Simulation summary

r2SCAN+rVV10 run on InAlAs2 [R3m], at 300 K finished: frequency ω at which the normalized cumulative κL of 100 nm grains reaches 50% = 78 cm⁻¹, frequency ω at which the normalized cumulative κL of 100 nm grains reaches 90% = 152 cm⁻¹